Formula; Symmetry; Theory; Result
monoclinic Tl2Mn2SbSe6; C2/m; r²SCAN+rVV10; "average Bader volume of Tl 29.2 Å3; average Bader volume of Mn 11.2 Å3; average Bader volume of Sb 20.2 Å3; average Bader volume of Se 29.7 Å3"
monoclinic PtTe2Se2; C2/m; r²SCAN+rVV10; "V_zz at the Te nucleus 42.9 ×10²¹ V/m²; asymmetry parameter of the electric field gradient at Te 0.84; V_zz at the Se nucleus -38.5 ×10²¹ V/m²; asymmetry parameter of the electric field gradient at Se 0.86"
tetragonal K2PtI2Br4; I4/mmm; HSE06 hybrid DFT; calculated band gap 1.41 eV
LiSc3Pa3S8; R-3m; r2SCAN meta-GGA; mean atomic volume 20.5 Å3/atom
tetragonal La2ScAu2; P4/mbm; r2SCAN meta-GGA; mean atomic volume 27.0 Å3/atom
monoclinic Mg5Ir; C2/m; r2SCAN meta-GGA; "L* value 83; redness (a*) 2; CIELAB b* (+ yellow, − blue) -1; C*_ab 2"
orthorhombic TaRh3Zn2; Cmmm; r2SCAN meta-GGA; mean interband ε″ (800–2500 nm) 29
tetragonal Y2Cu4AgGa3; P-4m2; r2SCAN meta-GGA; "V_zz at the Y nucleus 3.04 ×10²¹ V/m²; asymmetry parameter of the electric field gradient at Y 0.30; V_zz at the Ag nucleus -1.91 ×10²¹ V/m²; asymmetry parameter of the electric field gradient at Ag 0.00"
hexagonal Nb4InC2S; P-6m2; r2SCAN meta-GGA; "reflectivity (450 nm) 49 %; reflectivity (550 nm) 46 %; reflectivity (633 nm) 52 %; reflectivity (650 nm) 53 %"
monoclinic Mn3Pd2Au6; C2/m; r²SCAN + spin-orbit coupling; "MAE per unit volume 0.090 MJ/m³; anisotropy energy E_ani 0.035 meV per magnetic atom; magnetic polarization J (spin only) 0.82 T"
PdAgSn; P4/nmm; r2SCAN meta-GGA; formation energy from the elements -0.21 eV per atom
VMnRh4Ga2; P4/mmm; r2SCAN meta-GGA; formation energy from the elements -0.66 eV per atom